{"compound": "C2 Fe1 Fr1 O6", "space_group": "R-3", "method": "HSE06", "calculated bandgap [eV]": 3.51}
{"compound": "Ti3FeCo2", "space_group": "P-3m1", "method": "r2SCAN", "plasma energy ħω_p [eV]": 4.03, "Fermi velocity v_F (rms) [×10⁵ m/s]": 4.20, "bulk resistivity × electron mean free path [×10⁻¹⁶ Ω m²]": 13.3, "lowest free-carrier plasma energy [eV]": 3.88, "ω_p,max [eV]": 4.10, "ρλ product along the best axis [×10⁻¹⁶ Ω m²]": 12.9}
{"compound": "Ba1 Ce2 Mn1 S5", "space_group": "I4/mcm", "method": "HSE06", "calculated bandgap [eV]": 2.14}
{"compound": "Rh5 Sb1 Y2 Zn2", "space_group": "P4/mbm", "method": "r2SCAN", "imaginary part of the interband dielectric function at 0.5 eV": 47, "imaginary part of the interband dielectric function at 0.75 eV": 37, "imaginary part of the interband dielectric function at 1 eV": 38, "imaginary part of the interband dielectric function at 1.25 eV": 34, "imaginary part of the interband dielectric function at 1.5 eV": 27, "imaginary part of the interband dielectric function at 2 eV": 19}